Simulation summary

r²SCAN predicts that Zr₃Si₂ (No. 127) has an absorption of a small sphere in water (400 to 700 nm) of 14 μm²/μm³ and an absorption of a small sphere in water (700 to 1350 nm) of 5.9 μm²/μm³.